First-principles data

Formula; Symmetry; Case; Functional; Remark; Substitution energy [eV]
RuFeTe₄; P2/m; Bi_Te center (3-fold site), 1 in 16; vdW-DF2; -; 0.7
Ca₂Ni₁₂P₇; P-6; Sr_Ca center (15-fold site), 1 in 4; rVV10; doubtful: it includes the strain energy of another functional's geometry; 0.7
Na₂AgPbCl₆; R3; F_Cl center (site 2 of 2), 1 in 24; DFT-LDA; doubtful: it includes the strain energy of another functional's geometry; -1.2
InGaAlN₃; Cc; Zn_In center, 1 in 6; DFT (r2SCAN); -; 1.7
LiNb3O8; Cm; Mg substituting for Li, 1 in 4; SevenNet-0+D3(BJ) (machine-learned potential); -; -1.7
HfNi2Si2; I4/mmm; Ca substituting for Hf, 1 in 5; rev-vdW-DF2; doubtful: it includes the strain energy of another functional's geometry; 0.8
PtAg₃; Pm-3m; Re_Ag center, 1 in 24; MS-B86bl; doubtful: it includes the strain energy of another functional's geometry; 1.7
PtAuGa₂; P-3m1; Cu_Au center, 1 in 9; r2SCAN+SOC; doubtful: it includes the strain energy of another functional's geometry; 0.5
Al₆PAs₅; C222; Sb_As center (site 1 of 3), 1 in 10; DFT (PBEsol); -; 0.9
HfZrCS; P-6m2; Ge substituting for C, 1 in 8; DFT (PBEsol); -; 2.6
chalcopyrite CuAlSe₂; -; Sn_Cu center, 1 in 10; PET-MAD-S 1.6 (machine-learned potential); -; 1.9
Mg₂VO₄; Fd-3m; Ni_V center, 1 in 4; DFT (r2SCAN); -; 4.4
Sr₃Pd₄Bi₂Sb₂; P-3m1; Pb_Bi center, 1 in 8; hybrid DFT (HSE06); -; -0.1
Zr5Co2Ga; I4/mcm; Li substituting for Ga, 1 in 4; hybrid DFT (HSE06); doubtful: it includes the strain energy of another functional's geometry; 2.2
Sn₃Ge₈Si; P3m1; Al_Si center, 1 in 4; MACE-MPA-0 (machine-learned potential); -; -0.2
Li2Ti6O13; C2/m; Sn substituting for Ti (site 2 of 3), 1 in 12; DFT (PBEsol); -; 4.8